Calculated properties

We ran rev-vdW-DF2 on an ordered monolayer of the alcohol C18H38O (R-OH → RO* + H*, R = octadecyl, H* on a surface anion) on bare tetragonal SrTiO3(001), SrO-ended (4.95 molecules per nm², 3 per cell) (remark: this kind of calculation missed its lab check; such changes were mostly too negative) and found that its work function shift ΔΦ on coating (vacuum-level step, excluding band bending) is 1.78 eV.
When an ordered monolayer of C6H6O (R-OH → RO* + H*, R = phenyl, H* on a surface anion) on adsorbate-free β-phase Ga2O3(010) (4.37 molecules per nm², 3 per cell) is calculated with BEEF-vdW on rev-vdW-DF2 geometries (remark: this kind of calculation missed its lab check; such changes were mostly too negative), the work function shift ΔΦ on coating (vacuum-level step, excluding band bending) is -0.83 eV.